Simulation summary

Within r2SCAN meta-GGA, Rb$_{3}$Ac$_{3}$HfO$_{8}$ (space group R$\bar{3}$m) is found to have an effective mass of conduction electrons within the a–b plane of 0.52 m₀ and a conduction-band effective mass along c of 0.60 m₀. K$_{8}$As$_{2}$Te (space group Immm) was studied in r²SCAN+rVV10, where its electron effective mass along the b axis equals 0.21 m₀, its electron effective mass m$_{e}$* along the a direction equals 0.22 m₀ and its conduction-band effective mass along c equals 0.23 m₀. Within r²SCAN+rVV10, C$_{17}$H$_{11}$CoN$_{3}$O$_{4}$ (space group Pc) is found to have a m$_{e}$* at 21° from [101] of 14 m₀ and a m$_{e}$* at 9° from [10$\bar{1}$] of 36 m₀. SrNbO2N (space group Ima2) was studied in r2SCAN meta-GGA, where its electron effective mass m$_{e}$* along the a direction equals 0.43 m₀, its conduction-band effective mass along c equals 0.64 m₀ and its electron effective mass along the b axis equals 0.99 m₀. LiCd$_{2}$AlTe$_{4}$ (space group I$\bar{4}$) was studied in r²SCAN+rVV10, where its effective mass of conduction electrons within the a–b plane equals 0.17 m₀ and its conduction-band effective mass along c equals 0.21 m₀. Within r²SCAN+rVV10, SrSb$_{2}$S$_{4}$ (space group Cc) is found to have an electron effective mass along the b axis of 0.62 m₀, a m$_{e}$* at 4° from [10$\bar{1}$] of 0.94 m₀ and a m$_{e}$* at 4° from [101] of 1.2 m₀. Na$_{2}$ZrGeTe$_{4}$ (space group P2/m) was studied in r²SCAN+rVV10, where its electron effective mass along the b axis equals 0.19 m₀, its effective mass of electrons in the [101] direction equals 0.81 m₀ and its m$_{e}$* at 2° from [10$\bar{1}$] equals 13 m₀. RaSc$_{2}$F$_{8}$ (space group C2) was studied in r2SCAN meta-GGA, where its electron effective mass along the b axis equals 5.8 m₀ and its conduction-band effective mass along c equals 12 m₀.